When Cl on F's site in rutile MgF2 [P42/mnm] is calculated with r2SCAN with HSE06 band edges (remark: a further charge may be stable; the carriers may be the host's own; a charge may not be stable), the highest stable charge is 2 e. When a Co atom (bonded to 7 C) of intact adsorbed CoCp(CO)2 on bare α-Al2O3(0001) (coverage 0.73 per nm²) is calculated with HSE06 ΔSCF on r2SCAN+rVV10 geometries (remark: its lab check passed, but had no case like this; its calibration, in a metal, may not carry over; less sure, as electrons probably drifted into a level that the hole pulls down; less sure for a transition metal in a compound), the core-level Co 2p3/2 binding energy (from the vacuum level of the adsorbate-free surface, calibrated to one measured line) is 787.12 eV. When hexagonal SiC (4H, P6₃mc) with 1.3×10²¹ P atoms/cm³ occupying 2.78% of the C positions (ordered array of neutral impurities on hexagonal (h) sites, 4 nearest-neighbor Si, pure host's r2SCAN lattice, local symmetry 3m, spin-orbit coupling neglected) is calculated with DFT-r2SCAN (remark: not checked against measurements; another form is close in energy, and other methods may prefer it), the dopant scattering potential for electrons (rms matrix element times cell volume, between states 0.79 Å⁻¹ apart and 0.40 eV from the band edge) is 43 eV Å³. When Fe in solid solution in nickel monosilicide (NiSi) [Pnma] (element-rich limits at μi = μi(pure element) or where a vacancy formation energy reaches zero, other compounds neglected) is calculated with optB86b-vdW on r2SCAN geometries (remark: the same calculation in r2SCAN missed its lab check; this route is in doubt), the equilibrium activation energy of diffusion by Ni vacancies, from its most stable site (Ni-rich) is 4.54 eV and the equilibrium activation energy of diffusion by Ni vacancies, from its most stable site (Si-rich) is 3.56 eV. When F on O's site in amorphous In-Ga-Zn oxide (In:Ga:Zn = 4:1:1) (at an O site originally bonded to Ga at 1.85 Å, Ga at 1.87 Å, In at 2.13 Å) is calculated with DFT-HSE06 (remark: a learned potential made the glass; not checked against measurements; one site in one model), the reaction energy of filling the O vacancy (negative if favourable) (from ½F2, charge 0 when empty and +1 when filled, Fermi level at the conduction band minimum) is -4.49 eV and the reaction energy of filling the O vacancy (negative if favourable) (from ½F2, charge +2 when empty and +1 when filled, Fermi level at the conduction band minimum) is -3.77 eV. When the CFClI⁺ + H + 2e⁻ channel in electron ionization of gaseous CHFClI is calculated with PBE0-D3(BJ)//ωB97X-D3(BJ), the thermochemical threshold energy at 0 K is 11.80 eV. We ran DFT-r2SCAN on interstitial H in amorphous In-Zn-O with an In/Zn atomic ratio of 1/5 (150-atom supercell, sample 1, EF at the CBM, referenced to ½H2) (remark: a learned potential made the glass; not checked against measurements) and found that its formation energy at the most stable site (charge +1) is -1.36 eV and its formation energy at the most stable site (charge -1, counting only the hydride at -1) is 0.99 eV. When F_O in the TiN(001)/m-HfO2(010)/TiN(001) stack with 7.5 excess O per nm² (in m-HfO2, 7.4 Å from the outermost atomic plane of the electrode at interface 1, coordinated by 3 Hf, 9.4×10¹³ cm⁻²) is calculated with DFT-r2SCAN (remark: one site in one model; not checked against measurements), the formation energy at the electrode's Fermi level (against F2 molecules and O2 molecules) is -0.35 eV.